Simulation summary

Within HSEsol, a two-dimensional structure of HfPt4S2Se8 [Cm, no. 8] (2L) (remark: doubtful) is found to have an ionization potential of 5.7 eV.